{"compound": "ordered Hf0.75Ti0.25O2", "space_group": "P2/m", "system": "at p = 1.5 GPa", "method": "PET-MAD-S 1.6 (machine-learned potential)", "cell volume per atom [A^3/atom]": 11.9}